{"formula": "orthorhombic Pd4Cu3Sb (221) surface", "sg": "Pmma", "xc": "r²SCAN+rVV10", "work function [eV]": 4.88}